Computed values

Compound & System & Functional & Remark & Result \\
\hline
bare Pt(111) substrate & ordered monolayer of the amine C8H19N (R-NH2 → RNH2*, R = octyl), 4.28 molecules per nm², 2 per cell & BEEF-vdW on rev-vdW-DF2 geometries & not checked against measurements & reaction energy per molecule (from the uncoated surface and the gas, negative if favourable) -1.06 eV; work function of the uncoated surface 5.92 eV \\
4H-polytype SiC(0001) with every topmost Si atom bearing one OH & ordered monolayer of the aminosilane C16H37NSi (O-H* + R-SiMe2(NMe2) → O-SiMe2R* + HNMe2, R = dodecyl), 2.04 molecules per nm², 1 per cell & rev-vdW-DF2 & not checked against measurements; on the hexagonally stacked one of this polytype's two terraces & reaction energy per molecule (from the uncoated surface and the gas, negative if favourable) -1.15 eV; reaction energy per area (from the uncoated surface and the gas, negative if favourable) -2.3 eV/nm² \\